trigonal Hf2ZrC2N (P3m1), neutral point defect Zr_Hf (next to 3 C and 3 N), 24-atom simulation cell, +2.4% equibiaxial strain parallel to (0001) by GGA-PBE → mean outward NN displacement Δr around the defect 0.019 Å, largest host-atom relaxation distance 0.025 Å
hexagonal WSSe (P-6m2), neutral point defect V_W (next to 6 Se), supercell size: 24 atoms by PBE+D3(BJ) → mean outward NN displacement Δr around the defect -0.084 Å, largest host-atom relaxation distance 0.086 Å
C15 ZrZn2 (Fd-3m), neutral point defect Zn_Zr, supercell size: 24 atoms by GGA-PBEsol → mean outward NN displacement Δr around the defect 0.002 Å, largest host-atom relaxation distance 0.131 Å
orthorhombic SiGe7 (Pmm2), neutral point defect V_Ge (site 5 of 5), supercell size: 32 atoms by GGA-PBE → mean outward NN displacement Δr around the defect -0.187 Å, largest host-atom relaxation distance 0.325 Å